DFT results

r2SCAN+rVV10 predicts that adsorbed HfCl4 on β-Si3N4(10-10) with surface densities of 4.5 nm⁻² NH2 and 4.5 nm⁻² NH (coverage 0.76 × 10¹⁴ cm⁻², molecular state) (remark: not checked against measurements) has an adsorption energy E_ads (negative = exothermic) of -2.13 eV.